DFT results

With r²SCAN, we obtain for β-CaAlF5 an Al quadrupolar coupling magnitude of 8.32 MHz and a highest Al NQR frequency of 2.49 MHz.